DFT-HSE06 gives SrGaAsO (#186) a low-frequency dielectric constant of 12.

DFT-HSE06 predicts that bismuth orthoborate (BiBO₃) (#14) has a low-frequency dielectric constant of 15.

B3LYP predicts that hexagonal InGaO₃ has a low-frequency dielectric constant of 12.

r2SCAN+U, with HSE06's ε∞ predicts that orthorhombic Gd₂TiO₅ has a low-frequency dielectric constant of 15.

r2SCANh gives MgHgTe₂ (#122) a low-frequency dielectric constant of 13.

DFT-HSE06 predicts that defect chalcopyrite zinc gallium sulfide (#82) has a low-frequency dielectric constant of 8.

HSE06+D3 predicts that Zn₂TeSe (#160) has a low-frequency dielectric constant of 9.

r2SCAN+U, with HSE06's ε∞ predicts that Ba8Mn8O21 (Pm) has a low-frequency dielectric constant of 17.

HSEsol gives KAgNb4P2S20 (P1) a low-frequency dielectric constant of 8.

DFT-HSE06 predicts that Na4MgIn(PO4)3 (R3c) has a low-frequency dielectric constant of 9.

PBEsol+U predicts that CaNb₃O₆ (#71) (remark: relaxed again into space group Imm2) has a low-frequency dielectric constant of 25.

PBE0 gives Sr₃CaHf₄O₁₂ (#6) a low-frequency dielectric constant of 29.